Calculated properties

Crystal	Space group	Method	Unit-cell edge length a [angstrom]	Lattice constant b [angstrom]	Unit-cell edge length c [angstrom]	Unit cell angle ∠(b, c) [degrees]	β angle [degrees]	Lattice angle γ [degrees]
Tl4Nb2S11	P-1	MS2	7.909	9.015	13.226	72.62	89.20	85.17